TaPtCuZn (F-43m) by PET-OMAD-S (machine-learned potential) -> lowest optical phonon at the zone centre (negative if imaginary) 104.8 cm⁻¹
CsNaZn2P2 (P4mm) by PET-OMat-S (machine-learned potential) -> lowest optical phonon at the zone centre (negative if imaginary) 57.29 cm⁻¹
TiTe3 (P4/mmm) by r2SCAN+SOC -> density of states within about 0.2 eV of the Fermi level 0.617 states/eV per atom, largest spin moment on one atom 1.670 μB, largest orbital moment on one atom, in size 0.004 μB
BaSrAgAuO4 (P-1) by r2SCAN -> formation energy -1.61 eV/atom
Ca3MnC4 (C2/m) by r2SCAN -> mean distance from the Mn site to its 2 nearest neighbours 1.908 Å
TiPt4Al (Cmmm), (001) in-plane biaxial strain of +3%, no out-of-plane cell relaxation by r2SCAN (remark: without LO-TO splitting) -> highest zone-center phonon 338 cm-1
Ru3IrGeSi3 (R3) by PBEsol -> formation energy -0.57 eV/atom
SrAg2PbS4 (I-42m), +1.5% [100] uniaxial strain, lateral dimensions fixed by PBEsol (remark: without LO-TO splitting) -> highest zone-center phonon 302 cm-1
ZrSHCl (R3m), uniaxially strained by -1.2% along [1-100] by r2SCAN+D3(BJ) -> lattice constant a 3.468 Å, lattice constant c 19.20 Å, density 3.948 g/cm³, mean distance to the nearest neighbour 2.293 Å, shortest distance from Cl to its first shell of neighbours 2.615 Å, longest distance from Cl to its first shell of neighbours 2.696 Å
FeB-type TiSi, (001) biaxial strain, ε = +0.5% by HSE06 -> calculated band gap 0.00 eV [lab value: unstrained TiSi (Pnma): band gap 0 eV (metallic, no gap)]
ScAlN2 (P-4m2), at 8 GPa by PET-MAD-S 1.6 (machine-learned potential) -> volume 11.8 Å³/atom
NaBeP (P4/nmm) by HSE06 -> calculated smallest direct gap 2.309 eV, hole mass (harmonic mean over directions) 0.370 m_e